With LDA on r2SCAN+rVV10 geometries, we obtain for an unsupported (100) nanosheet comprising 6 cationic layers of orthorhombic Pca21-Hf0.5Zr0.5O2 (P ∥ c, alternating Hf/Zr planes, 4 H2O(ads)/26 Å² on each face) (remark: the same calculation in r2SCAN+rVV10 missed its lab check; the bare film is only metastable) an energy of adsorption on the initially bare film, per H2O (negative when energetically favoured) of -1.427 eV. Calculations on an unsupported (001) nanosheet comprising 6 cationic layers of orthorhombic Pca21-ZrO2 (bulk polarization along c, both surfaces with 1 H2O adsorbed apiece per 27 Å² cell, surface polarity assigned as cleaved) with LDA on r2SCAN+rVV10 geometries (remark: the same calculation in r2SCAN+rVV10 missed its lab check; the film left that phase as it relaxed, and what it became depends on the search; rough, as the bare film leaves this phase) yield an energy of adsorption on the initially bare film, per H2O (negative when energetically favoured) of -2.163 eV. With r2SCAN+rVV10, we obtain for a free-standing (112) film of 8 cation layers cut from tetragonal (P42/nmc) HfO2 (indexed on a 3.6 × 3.6 × 5.2 Å cell, with 1 H2O taken up on each face per 36 Å² cell) (remark: this method missed its lab check; the bare film is only metastable; it may have no barrier to the lower form; only metastable) an energy of adsorption on the initially bare film, per H2O (negative when energetically favoured) of -2.716 eV.